We ran rev-vdW-DF2 with spin-orbit coupling on 5L MoS$_2$ (AbA/BaB/AbA/BaB/AbA stacking) (sites lettered from the bottom, anions in capitals) (remark: not checked against measurements) and found that its conduction-band minimum (CBM) located 0.53 of the way from Γ to K, measured from the upper-surface vacuum level is -4.616 eV, its proportion of the conduction-band-edge state localised in layer 1 from the bottom is 8 %, its proportion of the conduction-band-edge state localised in layer 2 from the bottom is 27 %, its proportion of the conduction-band-edge state localised in layer 3 from the bottom is 30 %, its proportion of the conduction-band-edge state localised in layer 4 from the bottom is 27 % and its proportion of the conduction-band-edge state localised in layer 5 from the bottom is 8 %.